First-principles data

Q: What does r²SCAN+rVV10 give for F/Cu(111) with 9.1 F atoms nm⁻² adsorbed on the originally clean surface (A = 0.66 nm² per surface cell) (remark: from a provisional projection)?
A: The baseline mean ICOHP per surviving Cu–Cu back bond, prior to modification, surface Cu that goes on to bond 1 added F is -0.86 eV and the avg. ICOHP (Cu–Cu back bonds, intact), after modification, surface Cu bound to 1 added F is -0.80 eV.